{"formula": "bare monoclinic HfO2(001)", "case": "surface Hf atom (bonded to 4 O, and to N of the adsorbate; 1.0 Å below the adsorbate-free surface's top heavy atom) beside reacted SiH(NMe2)3 (split into C4H13N2Si (on Hf and O) and C2H6N (on Hf)), coverage 0.95 per nm²", "xc": "r2SCAN+rVV10", "remark": "the surface is metastable, as it has a lower form; other products may be lower", "shortest bond length Hf-O [Å]": 1.99, "longest bond length Hf-O [Å]": 2.26, "bond length Hf-N (to the adsorbate) [Å]": 2.03}